Computed values

## CsRbLiInCl6 [R3m]
PBEsol+D3(BJ) results
remark: doubtful: it includes the strain energy of another functional's geometry
ΔE_mix vs. R-3m Cs2LiInCl6 and R-3m Rb2LiInCl6: 1.277 meV/atom